O3-NaScO2 [R-3m]; DFT (r2SCAN); median optical excitation energy: 8.741 eV
orthorhombic Nb₅Ir₇ [Pmm2, orthorhombic], under 4 GPa pressure; mTASK (remark: doubtful: the average over energy may be far from the value at the Fermi level itself, and can even change the other way); near-Fermi-level density of states (DOS, window half-width ≈ 0.4 eV): 0.720 states/eV per atom